First-principles data

HSE06 ΔSCF on r²SCAN+rVV10 geometries run on (101) surface of α-cristobalite SiO2 with a single-silanol density of 4.9 nm⁻², B atom (in BBr2; bonded to 2 Br, and to O of the surface) of the adsorbed product of the step O-H* + BBr3 → O-BBr2* + HBr, coverage 0.61 per nm² (remark: its lab check passed, but had no case like this; the product may have lower forms) finished: B 1s core-level binding energy (CLBE, from the surface's pre-adsorption vacuum level, aligned to one measured peak) = 198.83 eV